First-principles data

ωB97M-V/SMD//B3LYP-D4 predicts that the SiH(GeH₃)(OH)-GeH₃ + H₂O₂ reaction in water (Si–Ge bond oxidation, cluster model of SiGe) (stepwise oxidation mechanism, 3 additional explicit waters, etchant concentration 1 mol/L) (remark: this method missed its lab check; ωB97M-V's barriers for Ge and SiGe are far above those from measured etch rates) has a largest free energy barrier at 25 °C measured from the reactants or any preceding minimum of 91.5 kJ/mol, a common logarithm of the transition-state theory (TST) rate per bond per second in 1 molar etchant at 25 °C of -3.2 and a per-bond log_10(k_TST/L mol⁻¹ s⁻¹) at 25 °C in the dilute limit of -3.2.

r2SCAN+rVV10 gives lanthanum-doped wurtzite AlN (33.3% of cation sites) ((0001) film, equibiaxial strain -2%, one SQS realization, cell contents Al₃₂La₁₆N₄₈) (remark: this method missed its lab check) an ε_∞ perpendicular to c of 6.05 and an ε_∞,∥ of 6.09.

r2SCAN + a Boltzmann size-effect model gives Li₂AgIn in #216 ((111)-oriented single crystal, current direction [101̄], completely diffuse boundary scattering at the surfaces) (remark: not checked against measurements; its bulk resistivity comes from a calculation that missed its lab check) a ρ_film (5 nm, 295 K) of 17.7 uOhm cm, a ρ_film (10 nm, 295 K) of 12.8 uOhm cm and a ρ_film (20 nm, 295 K) of 10.2 uOhm cm.

r2SCAN gives an O atom (bonded to 2 In and 2 Zn; 3.45 Å from the defect) at an O vacancy (charge 0; the missing O was bonded to 1 In, 1 Ga and 2 Zn; nearest metals Zn at 1.8 Å, Ga at 1.9 Å, In at 2.0 Å, Zn at 2.5 Å and Zn at 3.7 Å) in amorphous InGaZnO4 (cooled at 270 K/ps) (remark: not checked against measurements; a learned potential made the glass; with the core hole its sign may differ) an O 1s binding energy shift in the initial-state approximation, relative to the O mean in the pristine film of -0.07 eV and an initial-state O 1s core-level binding energy shift relative to the same atom in the defect-free structure of -0.05 eV.

rev-vdW-DF2 predicts that NaCl-type RhH (remark: not checked against measurements) has a formation energy from the elements of 0.08 eV per atom.

HISS gives the oxygen vacancy with 2 neighboring O replaced by 2 N near the interface between amorphous SiO₂ and amorphous InGaZnO₄ (model 2) (distance from interface 1 into the amorphous InGaZnO₄: 6.6 Å) (remark: one site in one model; the glass itself may hold the carrier; the defect moves or rebonds away from this site; an unsure charge correction; the same calculation in HSE06 missed its lab check) a defect level (+3/+2) above E_V of a-InGaZnO₄ of 2.66 eV and a defect level (+2/0) above E_V of a-InGaZnO₄ of 3.41 eV.

r2SCAN predicts that the asymmetric 48.2° grain boundary (5 -7 1)/(-1 -1 1) (Σ15) in CsCl-type NiAl has a site-to-nucleus distance of the largest interstitial site of 2.11 Å.

RPBE//r2SCAN+rVV10 predicts that the removal of one surface atom as GeBr4(g) on initially bare Si0.5Ge0.5(100), with buckled dimers (p(2×2)), after adsorbing 3.3 Br per nm² (cell area 1.23 nm²) (remark: not checked against measurements; an upper bound; one random arrangement of the alloy) has an energy cost of removal at the easiest site found, with any ligands abstracted from the surface of 4.94 eV.

harmonic transition-state theory on RPBE//rev-vdW-DF2 gives the reaction Ru(hfac)(CO)2* → Ru(hfac)(CO)* + CO* on Ru(0001) (hfac: hexafluoroacetylacetonate) a log10 of the rate constant of the forward reaction in s⁻¹ at 200 °C of 9.8, a log10 of the rate constant of the forward reaction in s⁻¹ at 300 °C of 10.4, a log10 of the rate constant of the forward reaction in s⁻¹ at 400 °C of 10.9 and a log10(k_rev/s⁻¹) at 300 °C, per site at unit coverages of 7.1.

transition-state theory on rev-vdW-DF2//r2SCAN+rVV10 gives HfCl4 adsorbed on a full inhibitor layer of pyrrole (bound by pyrrole + OH* → C4H4N* + H2O; 3.3 per nm²), less one molecule per cell, on amorphous HfO₂ with 6.7×10¹⁴ OH/cm² (10 Pa gas pressure, 1.19 nm² cell) (remark: not checked against measurements; one patch of a glass that a learned potential made; with estimated vibrations) a log10 of the equilibrium fractional coverage by the intact molecule at 250 °C, ignoring reactions of 0.0.

HSE06 gives a Ta_W center in 2H-WS₂ (using elemental reference phases for the atomic chemical potentials) (remark: a hybrid suits this metal reservoir poorly; not checked against measurements) a formation energy ΔE_f with the Fermi level at the center of the bandgap of -1.55 eV, a favoured charge state with the Fermi energy at the middle of the band gap of -1 e, a formation energy at the VBM for charge state 0 of -0.89 eV and a formation energy at the VBM for charge state -1 of -0.76 eV.

transition-state theory on rev-vdW-DF2//r2SCAN+rVV10 predicts that tetrakis(ethylmethylamido)hafnium adsorbed on a full inhibitor layer of 3-hexyne (bound by hexyne → C6H9* + ½ H2; 3.4 per nm²) on W (110), bare (10 Pa gas pressure, 1.48 nm² cell) (remark: not checked against measurements; with estimated vibrations) has a log10 of the equilibrium fractional coverage by the intact molecule at 250 °C, ignoring reactions of -10.5.